DFT results

r2SCAN+rVV10 shifted to the HSE06 gap run on Tl2TeOF4 (space group Cmcm) finished: energy at which direct absorption first reaches 1 per micrometre = 4.60 eV, computed absorption edge offset above E_g = 0.09 eV, energy at which direct absorption first reaches 10 per micrometre = 5.00 eV, α_dir(589 nm) = 0.00 per μm, photovoltaic efficiency limit of a 0.5 μm film from direct optical transitions = 0.0 %
r2SCAN+rVV10 shifted to the HSE06 gap run on MgCd₂I₆ (space group C2/m) finished: energy at which direct absorption first reaches 1 per micrometre = 3.69 eV, computed absorption edge offset above E_g = 0.55 eV, energy at which direct absorption first reaches 10 per micrometre = 4.37 eV, α_dir(589 nm) = 0.00 per μm, photovoltaic efficiency limit of a 0.5 μm film from direct optical transitions = 0.6 %
r2SCAN shifted to the HSE06 gap run on K₄P₂Se₆·4H₂O (space group Cmce) finished: energy at which direct absorption first reaches 1 per micrometre = 3.36 eV, computed absorption edge offset above E_g = 0.37 eV, energy at which direct absorption first reaches 10 per micrometre = 3.87 eV, α_dir(589 nm) = 0.00 per μm, photovoltaic efficiency limit of a 0.5 μm film from direct optical transitions = 2.2 %
r2SCAN shifted to the HSE06 gap run on TlCaO₂Cl (space group P2₁/m) finished: energy at which direct absorption first reaches 1 per micrometre = 3.61 eV, computed absorption edge offset above E_g = 0.46 eV, energy at which direct absorption first reaches 10 per micrometre = 4.01 eV, α_dir(589 nm) = 0.00 per μm, photovoltaic efficiency limit of a 0.5 μm film from direct optical transitions = 0.7 %
r2SCAN+U shifted to the HSE06 gap run on MnGeO3 (space group Pmma) finished: energy at which direct absorption first reaches 1 per micrometre = 3.45 eV, computed absorption edge offset above E_g = 0.82 eV, energy at which direct absorption first reaches 10 per micrometre = 5.40 eV, α_dir(589 nm) = 0.00 per μm, photovoltaic efficiency limit of a 0.5 μm film from direct optical transitions = 3.0 %
r2SCAN shifted to the HSE06 gap run on Na2(H2SeO3)(SeO4)·H2O (space group Cmc21) finished: energy at which direct absorption first reaches 1 per micrometre = 6.57 eV, computed absorption edge offset above E_g = 0.25 eV, energy at which direct absorption first reaches 10 per micrometre = 6.69 eV, α_dir(589 nm) = 0.00 per μm, photovoltaic efficiency limit of a 0.5 μm film from direct optical transitions = 0.0 %
r2SCAN shifted to the HSE06 gap run on AcNpO₄ (space group C2/c) finished: energy at which direct absorption first reaches 1 per micrometre = 3.02 eV, computed absorption edge offset above E_g = 0.15 eV, energy at which direct absorption first reaches 10 per micrometre = 3.96 eV, α_dir(589 nm) = 0.00 per μm, photovoltaic efficiency limit of a 0.5 μm film from direct optical transitions = 4.2 %
r2SCAN+rVV10 shifted to the HSE06 gap run on KPmIn₂I₆ (space group R3) (remark: 4f levels left out) finished: energy at which direct absorption first reaches 1 per micrometre = 3.13 eV, computed absorption edge offset above E_g = 0.10 eV, energy at which direct absorption first reaches 10 per micrometre = 3.34 eV, α_dir(589 nm) = 0.00 per μm, photovoltaic efficiency limit of a 0.5 μm film from direct optical transitions = 3.1 %
r2SCAN+U shifted to the HSE06 gap run on HgNi₂F₆ (space group P3̄1m) finished: energy at which direct absorption first reaches 1 per micrometre = 4.47 eV, computed absorption edge offset above E_g = 0.79 eV, energy at which direct absorption first reaches 10 per micrometre = 5.12 eV, α_dir(589 nm) = 0.00 per μm, photovoltaic efficiency limit of a 0.5 μm film from direct optical transitions = 0.0 %
r2SCAN shifted to the HSE06 gap run on danburite (CaSi₂B₂O₈) finished: energy at which direct absorption first reaches 1 per micrometre = 8.48 eV, computed absorption edge offset above E_g = 0.81 eV, energy at which direct absorption first reaches 10 per micrometre = 9.04 eV, α_dir(589 nm) = 0.00 per μm, photovoltaic efficiency limit of a 0.5 μm film from direct optical transitions = 0.0 %
r2SCAN+rVV10 shifted to the HSE06 gap run on C₁₁H₁₄Cl₂O (space group P2₁) finished: energy at which direct absorption first reaches 1 per micrometre = 4.69 eV, computed absorption edge offset above E_g = 0.05 eV, energy at which direct absorption first reaches 10 per micrometre = 5.09 eV, α_dir(589 nm) = 0.00 per μm, photovoltaic efficiency limit of a 0.5 μm film from direct optical transitions = 0.0 %
r2SCAN shifted to the HSE06 gap run on KSr(BH4)3 (space group Pna21) finished: energy at which direct absorption first reaches 1 per micrometre = 7.49 eV, computed absorption edge offset above E_g = 0.06 eV, energy at which direct absorption first reaches 10 per micrometre = 7.68 eV, α_dir(589 nm) = 0.00 per μm, photovoltaic efficiency limit of a 0.5 μm film from direct optical transitions = 0.0 %